First-principles data

With HSE, we obtain for As- or P-site Bi at the In$_{0.5}$Al$_{0.5}$As-on-InP(001) interface (areal density 1.43 × 10¹⁴ cm⁻²) an energy change on moving the impurity from the main interface site to the P site in the bulk of InP of 0.04 eV, an energy difference ΔE when replacing P in the fourth InP atomic layer, measured from the main interface site of 0.03 eV, a relative energy (P site in the 2nd atomic layer of InP vs. main interface site) of 0.00 eV and an energy change on moving the impurity from the main interface site to the As site in the bulk of In$_{0.5}$Al$_{0.5}$As of 0.09 eV.
Calculations on the Pd(111)/ML HfSe$_2$ junction with r²SCAN+rVV10 yield a rigid work of separation of 1.165 J/m2, an interface distance d of 2.327 Å, a WF of the contact of 5.326 eV and a sheet-induced vacuum level shift of -0.292 eV.
Calculations on the ZrSiTe/ML WS$_2$ junction with r²SCAN+rVV10 yield a rigid work of separation of 0.287 J/m2, an interface distance d of 3.523 Å, a WF of the contact of 4.885 eV and a sheet-induced vacuum level shift of 0.058 eV.
Calculations on an Ir/BP(110) Schottky contact with r²SCAN with HSE06 band edges (remark: this method failed a lab check: a barrier's change between two contacts on one III–V crystal; this method failed a lab check: a barrier's change between two nitrides or other such compounds on Si or Ge) yield a Schottky barrier height for electrons of 1.31 eV and a Schottky barrier height for holes of 0.64 eV.
Calculations on the CoGa$_3$(111) [P4$_2$/mnm]/SrMg$_2$As$_2$(0001) [P-3m1] interface with r²SCAN+rVV10 yield a shortest interatomic distance across the interface of 2.55 Å and an interface dipole potential of 1.57 eV.
Calculations on the BiTi$_8$O$_7$(010) [Cmmm]/BeO(10-10) [P6$_3$mc] interface with r²SCAN+rVV10 (remark: this method failed a lab check: work of separation) yield a work of separation of 0.52 J/m2.
Calculations on the NiSi$_2$(110)/ML WSe$_2$ junction with r²SCAN+rVV10 with HSE06 band edges (remark: this method failed a lab check: a barrier's change between two contacts, against spectra) yield a Schottky barrier height for electrons of 1.209 eV and a Schottky barrier height for holes of 0.54 eV.
Calculations on a Sr$_{0.5}$Pb$_{0.5}$Zr$_{0.5}$Sn$_{0.5}$O$_3$/SrZrO$_3$ heterostructure on a (001) KTaO$_3$ substrate with a dielectric-dependent hybrid + SOC (remark: this method failed a lab check: barrier for electrons) yield a conduction band offset ΔE$_c$ (positive if lower in Sr$_{0.5}$Pb$_{0.5}$Zr$_{0.5}$Sn$_{0.5}$O$_3$) of 0.636 eV.
With r²SCAN+rVV10, we obtain for P6/mmm YCu5(0001) on Pm-3m Ni3Si(111) a work of separation of 3.82 J/m2, a shortest interatomic distance across the interface of 2.46 Å and a Φ(YCu$_5$) − Φ(Ni$_3$Si) of -1.06 eV.
Calculations on the CdSnAs$_2$(110) [I-42d]/ZnSnAs$_2$(110) [I-42d] interface with r²SCAN+rVV10 with dielectric-dependent hybrid r²SCAN band edges (remark: not checked against measurements) yield a valence band offset ΔE$_v$ (positive if lower in ZnSnAs$_2$) of 0.01 eV and a conduction band offset ΔE$_c$ (positive if lower in ZnSnAs$_2$) of -0.43 eV.
With r²SCAN+rVV10 with HSE06 band edges, we obtain for Mo(110) on Sc2Si2O7(110) (thortveitite structure) a Schottky barrier height for electrons of 1.55 eV.
Calculations on amorphous Hf0.9Zr0.1O2 on 4H-SiC with r²SCAN (remark: a learned potential made the glass) yield a dielectric layer mass density of 8.398 g/cc and an electronic contribution to the insulator's dielectric constant of 4.052.
Calculations on a ScAu/CdZnTe$_2$(110) Schottky contact with r²SCAN yield an interfacial energy per unit area (γ$_{int}$) of -0.23 J/m2.
With r²SCAN, we obtain for a TaCr$_2$/SiGe(001) Schottky contact an interfacial energy per unit area (γ$_{int}$) of 0.85 J/m2.
With r²SCAN+rVV10, we obtain for the LaOF(101) [P4/nmm]/Mo(110) [Im-3m] interface (remark: an idealized interface; this method failed its lab check) a clamped-ion interfacial 1/C of -1.9 m²/F and a ΔEOT (frozen ions) of -0.7 Å.
Calculations on the VRh$_3$(111) [Pm-3m]/WS$_2$(0001) [P6$_3$/mmc] interface with r²SCAN+rVV10 yield a shortest interatomic distance across the interface of 2.33 Å and an interface dipole potential of 0.48 eV.
With r²SCAN+rVV10 with HSE06 band edges, we obtain for the SnSe$_2$(0001) [P-3m1]/Ca$_3$GeO(110) [Imma] interface a valence band offset ΔE$_v$ (positive if lower in Ca$_3$GeO) of -1.27 eV and a conduction band offset ΔE$_c$ (positive if lower in Ca$_3$GeO) of -0.61 eV.
With HSE06 + SOC, we obtain for a GaP$_{0.1875}$Sb$_{0.8125}$/In$_{0.25}$Al$_{0.75}$Sb heterostructure on a (001) GaSb substrate a conduction band offset ΔE$_c$ (positive if lower in GaP$_{0.1875}$Sb$_{0.8125}$) of 0.602 eV, a valence band offset ΔE$_v$ (positive if lower in In$_{0.25}$Al$_{0.75}$Sb) of 0.197 eV, a calculated band gap E$_g$ of GaP$_{0.1875}$Sb$_{0.8125}$ of 0.463 eV and a calculated band gap E$_g$ of In$_{0.25}$Al$_{0.75}$Sb of 1.262 eV.
Calculations on the PbCl$_2$(100) [Pnma]/LiH(100) [Fm-3m] interface with r²SCAN+rVV10 yield a work of separation of 0.15 J/m2, a shortest interatomic distance across the interface of 2.72 Å and an interface dipole potential of -0.19 eV.
Calculations on Y solute in Ni at 550 K with r²SCAN yield a ΔG$_{seg}$ at grain boundaries of -1.671 eV, a segregation energy at the most favorable site of -1.848 eV and a change in crystal volume due to one solute atom of 13.609 Å3.
With r²SCAN+rVV10 with HSE06 band edges, we obtain for the NaTmS$_2$(10-14) [R-3m]/BaMg$_2$Sb$_2$(0001) [P-3m1] interface (remark: 4f levels left out) a valence band offset ΔE$_v$ (positive if lower in BaMg$_2$Sb$_2$) of -2.20 eV and a conduction band offset ΔE$_c$ (positive if lower in BaMg$_2$Sb$_2$) of -0.20 eV.
With r²SCAN+rVV10, we obtain for the Cu$_2$O(111) [Pn-3m]/SnF$_3$(111) [Fm-3m] interface a work of separation of 0.63 J/m2, a shortest interatomic distance across the interface of 1.92 Å and an interface dipole potential of 0.33 eV.
Calculations on the Nb$_5$Ge$_3$(110) [I4/mcm]/BaTiF$_6$(01-12) [R-3m] interface with r²SCAN+rVV10 (remark: this method failed a lab check: work of separation) yield a work of separation of 1.03 J/m2.
With r²SCAN, we obtain for crystalline Zr3Mo on amorphous ZrO2 with 4.5 O/nm² between them (remark: a learned potential made the glass; this method failed its lab check) an effective workfunction Φ$_{eff}$ of 3.532 eV.